First-principles data

polar orthorhombic (Pca21) HfO2 with Sn on 6.25% of the cation sites, (111) film at -2% biaxial strain, one quasi-random Hf30Sn2O64 cell by r²SCAN+rVV10 => density ρ 10.626 g cm⁻³, effective frequency of the polar phonons 326 cm^-1
tetragonal P42/nmc phase of ZrO₂ with Al (12.5% of cation sites) and Ge (6.25% of cation sites), charge-balanced by vacancies on 3.12% of the O sublattice, stress-free, one quasi-random Zr26Al4Ge2O62 cell by r²SCAN+rVV10 (remark: the tetragonal cell is distorted, and is tetragonal only on average) => density ρ 5.708 g cm⁻³, effective frequency of the polar phonons 292 cm^-1
P21/c monoclinic phase of ZrO₂ with Sc dopants at 6.25% of cation sites and charge-neutralizing O vacancies at 1.56% of sites, clamped to the polar phase's (001) plane at +1% biaxial strain, in its own lowest orientation, one quasi-random Zr30Sc2O63 cell by r²SCAN+rVV10 => density ρ 5.658 g cm⁻³, effective frequency of the polar phonons 340 cm^-1
Ce-doped monoclinic Hf₀.₂₅Zr₀.₇₅O₂ (P21/c) with 6.25% of cation sites substituted, stress-free, one quasi-random Zr23Hf7Ce2O64 cell by r²SCAN+rVV10 => density ρ 6.829 g cm⁻³, effective frequency of the polar phonons 340 cm^-1
Sr-doped, O-deficient tetragonal Hf₀.₂₅Zr₀.₇₅O₂ (P42/nmc) with Sr on 3.12% of cation sites and compensating vacancies on 1.56% of O sites, stress-free, one quasi-random Zr24Hf7SrO63 cell by r²SCAN+rVV10 (remark: the tetragonal cell is distorted, and is tetragonal only on average) => density ρ 6.989 g cm⁻³, effective frequency of the polar phonons 234 cm^-1
wurtzite AlN with 8.33% La on the cation sublattice, (0001) film at +2% biaxial strain, one quasi-random Al44La4N48 cell by r²SCAN+rVV10 => density ρ 3.664 g cm⁻³, effective polar phonon frequency perpendicular to c 562 cm^-1, effective polar phonon frequency along c 510 cm^-1
wurtzite GaN with Li on 12.5% of the cation sites and Hf on 25% of the cation sites, stress-free, one quasi-random Ga30Hf12Li6N48 cell by r²SCAN+rVV10 => density ρ 7.034 g cm⁻³, effective polar phonon frequency perpendicular to c 523 cm^-1, effective polar phonon frequency along c 382 cm^-1
ZrO₂ in the monoclinic P21/c phase, Sc substituting on 3.12% of cation sites and F on 1.56% of anion sites, stress-free, one quasi-random Zr31ScO63F cell by r²SCAN+rVV10 => density ρ 5.774 g cm⁻³, effective frequency of the polar phonons 350 cm^-1
dinickel silicide [Pnma], antisite mixing between the sublattices, long-range order parameter 0.74, where 1 is ordered and 0 random by GGA-PBEsol (remark: a cell changed shape, which a film might not allow) => density ρ 7.53 g cm⁻³, volume change relative to the perfect crystal with the same number of lattice sites (uncertainty at least 0.5 percentage points) 1.1 %
monoclinic (P21/c) HfO2 with Y on 6.25% of the cation sites and Nb on 6.25% of the cation sites, stress-free, one quasi-random Hf28Y2Nb2O64 cell by r²SCAN+rVV10 => density ρ 9.621 g cm⁻³, effective frequency of the polar phonons 339 cm^-1
Hf₀.₅Zr₀.₅O₂:Sc (Pca2₁, 6.25% cation-site substitution, 1.56% of O sites vacant for charge balance), (001) film at +3% biaxial strain, one quasi-random Hf15Zr15Sc2O63 cell by r²SCAN+rVV10 => density ρ 7.632 g cm⁻³, effective frequency of the polar phonons 275 cm^-1
bulk solid Si₂Br₆, molecular crystal, space group C2/m, 1 formula unit per primitive cell by rev-vdW-DF2 => density ρ 3.319 g cm⁻³, length of the unique-axis lattice vector 11.425 Å, lowest optic mode frequency at the Brillouin-zone centre 21 cm^-1
amorphous W80O20, melt-quenched by GGA-PBEsol (remark: a learned potential made the glass) => density (ρ) 17.2 g cm⁻³
wurtzite AlN with 12.5% Be and 12.5% Ti on the cation sublattice, stress-free, one quasi-random Al36Be6Ti6N48 cell by r²SCAN+rVV10 => density ρ 3.348 g cm⁻³, effective polar phonon frequency perpendicular to c 633 cm^-1, effective polar phonon frequency along c 530 cm^-1
tetragonal ZrO₂ (P42/nmc) with cation sites 12.5% occupied by Nb and 3.12% vacant as charge compensation, stress-free, one quasi-random Zr27Nb4O64 cell by r²SCAN+rVV10 (remark: the tetragonal cell is distorted, and is tetragonal only on average) => density ρ 5.967 g cm⁻³, effective frequency of the polar phonons 216 cm^-1
am-Zr₆₁Ni₃₉, without spin by PBEsol on rescaled r²SCAN cells (remark: not checked against measurements; a learned potential made the glass) => density (ρ) 7.41 g cm⁻³
Mo2N [I41/amd], randomly placed Si atoms on Mo sites, 12.0 per 100 lattice sites, or 18% of the Mo sites by GGA-PBEsol (remark: the perfect host distorts too; even the perfect host changes shape in PBEsol, so it may not keep this structure; a cell changed shape, which a film might not allow) => density ρ 8.66 g cm⁻³, volume change relative to the perfect crystal with the same number of lattice sites (uncertainty at least 0.5 percentage points) -2.4 %
Eu-doped, O-deficient tetragonal HfO₂ (P42/nmc) with Eu on 6.25% of cation sites and compensating vacancies on 1.56% of O sites, stress-free, one quasi-random Hf30Eu2O63 cell by r²SCAN+rVV10 (remark: the tetragonal cell is distorted, and is tetragonal only on average) => density ρ 10.357 g cm⁻³
Lu-doped, O-deficient tetragonal ZrO₂ (P42/nmc) with Lu on 6.25% of cation sites and compensating vacancies on 1.56% of O sites, stress-free, one quasi-random Zr30Lu2O63 cell by r²SCAN+rVV10 => density ρ 6.328 g cm⁻³, effective frequency of the polar phonons 227 cm^-1
wurtzite ZnO with 25% Cd on the cation sublattice, stress-free, one quasi-random Zn36Cd12O48 cell by r²SCAN+rVV10 => density ρ 6.113 g cm⁻³, effective polar phonon frequency perpendicular to c 387 cm^-1, effective polar phonon frequency along c 359 cm^-1
t-phase Hf₀.₅Zr₀.₅O₂ (space group P42/nmc) with 6.25 cation% In and 6.25 cation% Ta, stress-free, one quasi-random Hf14Zr14In2Ta2O64 cell by r²SCAN+rVV10 => density ρ 8.371 g cm⁻³, effective frequency of the polar phonons 171 cm^-1
Pd(CH3COCHCOCH3)2 in solid form, molecular crystal, space group P21/c, 2 formula units per primitive cell by rev-vdW-DF2 => density ρ 1.912 g cm⁻³, length of the unique-axis lattice vector 5.432 Å, lowest optic mode frequency at the Brillouin-zone centre 45 cm^-1
monoclinic (P21/c) ZrO2, clamped to the polar phase's (111) plane at 0% biaxial strain, in its own lowest orientation by r²SCAN+rVV10 (remark: the monoclinic phase is strongly distorted) => density ρ 5.747 g cm⁻³, effective frequency of the polar phonons 290 cm^-1
Sb-doped, O-deficient tetragonal ZrO₂ (P42/nmc) with Sb on 18.8% of cation sites and compensating vacancies on 4.69% of O sites, stress-free, one quasi-random Zr26Sb6O61 cell by r²SCAN+rVV10 (remark: the tetragonal cell is distorted, and is tetragonal only on average) => density ρ 6.107 g cm⁻³, effective frequency of the polar phonons 254 cm^-1